Calculations on Ca on Al's site in wurtzite AlN [P63mc] (net spin 2 μB at charge +1 and 1 μB at charge 0) with DD-r2SCAN (remark: such barriers missed their lab check, and real ones can be far lower) yield a hole capture barrier from Marcus theory (initial charge state 0) of 0.01 eV. Calculations on Hf on Si's site next to a vacancy of O in alpha-quartz SiO2 [P3221] (net spin 0 μB at charge +2 and 1 μB at charge +1, in a metastable form at charge +1) with HISS (remark: it has rearranged away from the named sites; one charge is never the lowest (negative U); an unsure charge correction; other motions may carry the capture; one vibration describes it poorly; such barriers missed their lab check, and real ones can be far lower) yield a non-radiative electron-capture barrier by Marcus theory, starting from charge state +2 of 0.42 eV. Calculations on Te on O's site in monoclinic ZrO2 [P21/c] (on the O site with 4 Zr neighbours at a mean 2.21 Å, net spin 0 μB at charge +6 and 1 μB at charge +5) with DD-r2SCAN (remark: it has rearranged away from the named sites; one charge is never the lowest (negative U); an unsure charge correction; one vibration describes it poorly; such barriers missed their lab check, and real ones can be far lower) yield a non-radiative electron-capture barrier by Marcus theory, starting from charge state +6 of 0.61 eV. Calculations on an Ag-for-Hf substitution in monoclinic hafnium dioxide (M$_{tot}$ = 1 μ_B at q = 0, M$_{tot}$ = 0 μ_B at q = -1) with HISS (remark: one charge is never the lowest (negative U); the host also self-traps holes; such barriers missed their lab check, and real ones can be far lower) yield a hole capture barrier from Marcus theory (initial charge state -1) of 0.00 eV. With HSE, we obtain for a Mn-for-Hf substitution in monoclinic ordered Hf$_{0.5}$Zr$_{0.5}$O$_{2}$ [Pc] (M$_{tot}$ = 4 μ_B at q = -1, M$_{tot}$ = 5 μ_B at q = -2) (remark: the host also self-traps holes; such barriers missed their lab check, and real ones can be far lower) a hole capture barrier from Marcus theory (initial charge state -2) of 0.27 eV. With r²SCAN, we obtain for H in an interstitial position in beta-silicon nitride (spin magnetic moments of 1 and 0 μB in charge states 0 and -1, respectively, metastable in charge state -1) (remark: one charge is never the lowest (negative U); one vibration describes it poorly; such barriers missed their lab check, and real ones can be far lower) a hole capture barrier from Marcus theory (initial charge state -1) of 0.04 eV. Calculations on a Cd-for-Si substitution in zinc-blende Si$_{0.5}$Ge$_{0.5}$ [F$\bar{4}$3m] (atomically ordered alloy, net magnetization 2 μB/cell (q = 0), 1 μB/cell (q = -1)) with HISS (remark: the spin is unsure; such barriers missed their lab check, and real ones can be far lower) yield a non-radiative electron-capture barrier by Marcus theory, starting from charge state 0 of 1.17 eV and a hole capture barrier from Marcus theory (initial charge state -1) of 0.11 eV. With HISS, we obtain for a Mg-for-Ga substitution in monoclinic gallia (Ga site surrounded by 6 O atoms averaging 2.00 Å away, m$_{tot}$(q = 0) = 1 μB, m$_{tot}$(q = -1) = 0 μB) (remark: the host also self-traps holes; this level is far from its measurements; such barriers missed their lab check, and real ones can be far lower) a hole capture barrier from Marcus theory (initial charge state -1) of 0.00 eV.